Computed values

## diffusion of S along the Ir(111)–α-quartz SiO2(0001) coincidence boundary, SiO2 being O-terminated, near-coincidence 13:4 cell, rotated through 13.9°, SiO2 layer under -0.4% and -0.4% in-plane strain
PBEsol results
remark: the same calculation in r2SCAN missed its lab check; an idealized interface
segregation energy from the Ir lattice interior, most stable bulk site as reference (negative = stable segregation): -2.86 eV

## Ti diffusing along the Σ7 (321) grain boundary with symmetric tilt about [-111] in face-centred cubic Ir
PBEsol results
remark: the same calculation in r2SCAN missed its lab check
segregation energy from the Ir lattice interior, most stable bulk site as reference (negative = stable segregation): -0.04 eV

## O diffusion along the coincidence interface of Ir(111) with N-terminated wurtzite AlN(000-1), near-coincidence 4:3 cell, rotated through 30°, AlN layer under 1% and 1% in-plane strain
r2SCAN results
remark: this method missed its lab check; an idealized interface; metastable, as the host can rebuild around the defect
segregation energy from the Ir lattice interior, most stable bulk site as reference (negative = stable segregation): -2.17 eV